Simulation summary

CrB-type ScSi, Au-for-Sc substitution, 1 in 14 by DFT-r2SCAN → substitutional energy 2.48 eV
Y2IrRh [Fm-3m], Pd substituting for Ir, 1 in 8 by DFT-r2SCAN → substitutional energy 0.01 eV
La₂Cu₂O₅ [Pbam, No. 55], Hf-for-Cu substitution, 1 in 8 by r2SCAN+SOC (remark: doubtful: it includes the strain energy of another functional's geometry) → substitutional energy -6.49 eV
MnFe3Si4 [R3], Co substituting for Fe, 1 in 12 by DFT-r2SCAN (remark: doubtful) → substitutional energy -0.43 eV